{"formula": "GaN(0001) with three quarters of the topmost Ga atoms bearing OH and the remaining quarter bearing H₂O", "case": "reaction O-H* + Si2Cl6 → O-Si(SiCl3)Cl2* + HCl (first ligand exchange; SiCl3 = trichlorosilyl), 1.05 nm² cell", "xc": "RPBE//r2SCAN+rVV10", "remark": "not checked against measurements; the polar slab has an unscreened field", "reaction energy from separated reactants to separated products [eV]": 0.61}
{"formula": "single O adatom on bare W-terminated WC(0001)", "xc": "transition-state theory on rev-vdW-DF2 with r2SCAN+rVV10's prefactor", "remark": "the same calculation in r2SCAN+rVV10 missed its lab check on barriers", "jump rate per path along the easiest diffusion direction at 25 °C [s⁻¹]": 0.00011, "jump rate per path along the easiest diffusion direction at 100 °C [s⁻¹]": 0.29, "jump rate per path along the easiest diffusion direction at 250 °C [s⁻¹]": 2300, "jump rate per path along the easiest diffusion direction at 400 °C [s⁻¹]": 340000}
{"formula": "4H-SiC", "sg": "P63mc", "case": "Si on C's site next to Ti on Si's site, 4H polytype, charge +3, spin 1/2, on the quasi-cubic site of C and the quasi-cubic site of Si, about Cs symmetry, nucleus: Si with 3 C at 1.87 to 1.91 Å, 2.65 Å from the atom with the most spin, mean of 2 alike", "xc": "r2SCAN on HSE06 geometries", "remark": "the ground state is unsure", "spin-up minus spin-down electron count in the atom's Voronoi cell [electrons]": 0.104}
{"formula": "zinc-blende GeSi", "case": "Si-site Sr", "xc": "DD-RSH-CAM", "remark": "not converged with the cell's size; a charge may not be stable; unreliable, as a larger cell changes the relaxation energy greatly", "relaxation energy for hole capture in charge state -1 [eV]": 0.21}
{"formula": "amorphous In-Ga-Zn-O (In:Ga:Zn = 2:1:3)", "case": "Ga atom (bonded to 4 O; to 5 O without the defect; 2.15 Å from the defect) at an O vacancy (charge 0; the missing O was bonded to 2 In, 1 Ga and 1 Zn; nearest metals In at 1.7 Å, Zn at 1.9 Å, Ga at 2.1 Å, In at 2.7 Å and Zn at 3.7 Å)", "xc": "LAK on r2SCAN geometries", "remark": "such values missed their lab check; a learned potential made the glass", "gallium-71 quadrupolar coupling C_Q [MHz]": 24.6}
{"formula": "adsorbed W atom on the Si-terminated tetragonal WSi₂(112) surface precovered with 12.1 Si atoms/nm²", "case": "1.24 nm² cell", "xc": "rev-vdW-DF2", "remark": "the surface itself rearranges; the layer rearranges into a higher form than its reference, and a lower one may exist", "net Bader charge of the adsorbate [e]": 0.11, "ΔWF on adsorption [eV]": -0.14, "ω_max of the adsorbate (harmonic) [cm^-1]": 169}
{"formula": "reaction AlH3(N(CH3)3)* → AlH3* + N(CH3)3* on Al-terminated RuAl(100) precovered with 2.5 (EtCp) per nm²", "case": "1.61 nm² cell", "xc": "harmonic transition-state theory on r2SCAN+rVV10//rev-vdW-DF2", "remark": "the same calculation in rev-vdW-DF2 missed its lab check on clean surfaces' barriers; the barrier may be too high, as the path starts above the reactants' lowest state; the layer rearranges into a higher form than its reference, and a lower one may exist; the search may have missed a lower arrangement of the layer; any barrier to entering the layer is left out; only an estimate, as no saddle converged; may be too fast, as any rise to the separated fragments isn't counted", "log₁₀ of the reaction probability per gas-surface collision at 300 °C, without blocking by the layer": 0.0}
{"formula": "migration of the N atom deeper into NbSi₂ at its Si-terminated (101̄2) surface", "case": "the most weakly bound atom of an adsorbed layer of 9.8 N atoms/nm² (10 per cell), with the others left on the surface, from its most stable site up to 2.15 Å deep to that 2.15 to 4.3 Å deep", "xc": "RPBE + harmonic transition-state theory on rescaled rev-vdW-DF2 geometries and vibrations", "remark": "not checked against measurements; the layer reconstructs the surface, and other reconstructions may be lower", "lg(k/s⁻¹) at 200 °C": -6.4, "lg(k/s⁻¹) at 300 °C": -3.0, "lg(k/s⁻¹) at 400 °C": -0.6}
{"formula": "Cl-adsorbed Ir(100) (θ = 13.6 Cl/nm², initially adsorbate-free surface)", "case": "reaction HCl(g) → Cl(surface) + 1/2 H2(g), 1.18 nm² cell", "xc": "RPBE//r2SCAN+rVV10", "remark": "r2SCAN+rVV10 missed its lab check; a rebuilt layer, which a real surface needn't reach", "ΔE_r averaged over coverage from 0 to this value [eV]": -0.01}
{"formula": "NiAl", "sg": "Pm-3m", "case": "randomly placed Ag atoms on Al sites, 6.1 per 100 lattice sites, or 12% of the Al sites", "xc": "DFT-PBEsol", "typical Ag–Ag NN distance [Å]": 3.62, "typical separation of Ag from its nearest Al neighbour [Å]": 2.78, "typical separation of Ag from its nearest Ni neighbour [Å]": 2.55, "typical Al–Al NN distance [Å]": 2.84, "typical separation of Al from its nearest Ni neighbour [Å]": 2.41, "typical Ni–Ni NN distance [Å]": 2.75}
{"formula": "β-Ga₂O₃", "case": "complex formed by a Ga vacancy defect and Ga-site Hf, on the Ga site with 4 O neighbours at a mean 1.84 Å and the Ga site with 4 O neighbours at a mean 1.84 Å, net spin 2 μB at charge +2 and 1 μB at charge +1", "xc": "DD-r2SCAN + one-dimensional multiphonon theory with HSE06 coupling", "remark": "one charge is never the lowest (negative U); the pair isn't bound at some charges; the carrier changes its orbital on the way; one vibration describes it poorly; the host also self-traps holes; from an extrapolated curve; other routes probably dominate; the repulsion is overstated; such values missed their lab check badly, and real capture can be far faster", "σ_p (direct multiphonon, 300 K, q = +1) [cm²]": 9.3e-21}
{"formula": "amorphous SiO₂ surface at a coverage of 4.1 F atoms per nm²", "case": "C atom (bonded to 3 H and O) of intact adsorbed Hf(MeCp)2Me(OMe), coverage 0.69 per nm²", "xc": "r2SCAN ΔSCF on r2SCAN+rVV10 geometries", "remark": "not checked against measurements; one small patch, and a learned potential made the glass; the surface is metastable, as it has a lower form; partly dissociated, with a bond stretched by over 18%", "core-level C 1s binding-energy shift (relative to C bonded to 3 H and O in gaseous Hf(MeCp)2Me(OMe)) [eV]": 0.49, "initial-state part of the C 1s shift (relative to C bonded to 3 H and O in gaseous Hf(MeCp)2Me(OMe)) [eV]": 1.26, "final-state (screening) part of the C 1s shift (relative to C bonded to 3 H and O in gaseous Hf(MeCp)2Me(OMe)) [eV]": -0.77}
{"formula": "HfO₂(1̄11) (monoclinic, clean surface)", "case": "surface Hf atom (bonded to 6 O, and to O of the adsorbate; 1.4 Å below the adsorbate-free surface's top heavy atom) beside adsorbed atomic O, coverage 0.76 per nm²", "xc": "r2SCAN ΔSCF on r2SCAN+rVV10 geometries", "remark": "its lab check passed, but had no case like this; less sure for a transition metal in a compound", "Hf 4f7/2 chemical shift referenced to the substrate's own Hf 4f7/2 line [eV]": 0.29, "Hf 4f7/2 CLS in the initial-state approximation, relative to the substrate peak [eV]": 0.16, "final-state component of the Hf 4f7/2 CLS (referenced to the substrate line) [eV]": 0.13}
{"formula": "short-circuited IrO₂(100)/Hf₀.₅Zr₀.₅O₂(001)/IrO₂(100) capacitor with a polar Pca2_1 film and O-terminated electrodes", "case": "8 cation planes thick, ordered alloy, rutile IrO2 strained to fit the film, abrupt single-domain model, polarization counted from cubic fluorite, with 1/2 O removed for each outermost cation at its top interface", "xc": "PBEsol on r2SCAN+rVV10 geometries", "remark": "not checked against measurements; an electrode reconstructed", "interface-averaged electron Schottky barrier in the up-polarized state minus that in the down-polarized state [eV]": 0.72, "energy difference between polarization states (up minus down) [J/m^2]": 0.15}
{"formula": "a single Mo adatom on monolayer WSe2 under 1.5% of biaxial tension", "xc": "transition-state theory on r2SCAN+rVV10", "remark": "this method missed its lab check on barriers", "jump rate per path along the easiest diffusion direction at 25 °C [s⁻¹]": 7.5e+10}
{"formula": "clean AlN(000-1)-2×2 with Al adatoms", "case": "reaction AlCl3(g) → AlCl2* + Cl* (dissociative adsorption; AlCl2 goes to the N rest atom and Cl to the Al adatom) at an adatom and the nearest rest atom (bare Al and bare N), 1.00 nm² cell", "xc": "RPBE//r2SCAN+rVV10", "remark": "not checked against measurements", "ΔE_ads of the pre-reaction complex (negative when bound) [eV]": -3.97, "reaction energy ΔE (separated reactants → product) [eV]": -4.89}
{"formula": "amorphous Ga-Zn oxide (Ga:Zn = 2:1)", "case": "Ga atom (bonded to 5 O at 1.84 to 2.24 Å), defect-free, quenched sample 5", "xc": "r2SCAN with semicore states", "remark": "such values missed their lab check; a learned potential made the glass", "gallium-71 quadrupolar coupling C_Q [MHz]": 19.8}
{"formula": "Sn(NMe2)4 adsorbed on hydroxylated wurtzite ZnO(10-10), with 3.0 terminal OH, 3.0 bridging OH and 3.0 H2O per nm²", "case": "coverage 0.75 per nm², intact", "xc": "HSE06-D3//r2SCAN+rVV10", "remark": "not checked against measurements; at best metastable, as a reacted form is lower in r2SCAN+rVV10", "adsorption energy (negative if bound) [eV]": -1.08}
{"formula": "an As vacancy near the interface of pseudomorphic In0.5Al0.5As on In0.5Ga0.5As(001)", "case": "0.7 Å into the In0.5Ga0.5As from interface 1, at a site bonded to 1 Al + 1 Ga + 2 In", "xc": "DFT-HSE06", "remark": "one site in one model; one charge is only metastable; the defect moves or rebonds away from this site; not converged with the cell's size; this method missed its lab check", "-2/-3 trap level above the In₀.₅Al₀.₅As valence band edge [eV]": 1.3, "thermodynamic transition level (-2/-3), energy below the conduction band edge of In₀.₅Al₀.₅As [eV]": 0.04}
{"formula": "β-Si₃N₄(0001) (NH₂: 6.0 nm⁻², NH: 6.0 nm⁻²)", "case": "band of the symmetric C-H stretch of CH2 bonded to two C (one mode per cell) at the reacting site after the step N-H* + Si(nPr)(OMe)3 → N-Si(nPr)(OMe)2* + MeOH, 1.5 nm² cell", "xc": "rev-vdW-DF2", "remark": "such values missed their lab check in r2SCAN+rVV10; the product may have lower forms", "harm. freq. [cm^-1]": 2934}
{"formula": "C", "sg": "Fd3̄m", "case": "Mg–vacancy pair, charge -2, spin 1, about D3d symmetry, nucleus: C with 4 C at 1.53 to 1.55 Å, 2.43 Å from the atom with the most spin, mean of 6 alike", "xc": "r2SCAN on HSE06 geometries", "spin-up minus spin-down electron count in the atom's Voronoi cell [electrons]": 0.016}
{"formula": "ScF₃(100) (6-fold coordinated site)", "case": "reaction Sc* + PMe3(g) → Sc(PMe3)* at a top Sc atom (originally bonded to 6 F), 1.62 nm² cell", "xc": "HSE06-D3(BJ)//r2SCAN+rVV10", "remark": "not checked against measurements; a state may be metastable", "ΔE_uptake of the ligand [eV]": -1.32}
{"formula": "Sb-doped InAs (F-43m, 6.25% of As sites substituted, 1.1×10²¹ cm⁻³)", "case": "periodic array of neutral dopants, at the undoped r2SCAN+rVV10 lattice, no spin-orbit coupling", "xc": "DFT-r2SCAN", "remark": "not checked against measurements", "host-band free-carrier count per dopant": 0.00}
{"formula": "α-Ge", "case": "complex formed by substitutional N and substitutional C, net spin 1 μB at charge -2 and 0 μB at charge -3", "xc": "DFT-r2SCAN", "remark": "it has rearranged away from the named sites; one charge is never the lowest (negative U); depends on the cell's size; one charge would lose its carrier to a band; such values missed their lab check", "relaxation energy in charge state -2, from the equilibrium geometry of charge state -3 [eV]": 0.05, "S (q = -2, from the q = -3 geometry)": 4.4, "effective phonon energy at charge -2, -2/-3 configuration coordinate [meV]": 10, "relaxation energy in charge state -3, from the equilibrium geometry of charge state -2 [eV]": 0.07, "S (q = -3, from the q = -2 geometry)": 5.6, "effective phonon energy at charge -3, -2/-3 configuration coordinate [meV]": 12}